Calculated properties

compound	space group	case	method	Ru–Ru distance in the lowest-energy configuration found [Å]
molybdenum (Mo)	No. 229	Ru–Ru solute pair (both atoms on Mo lattice sites), 108-site supercell	DFT-r2SCAN	2.92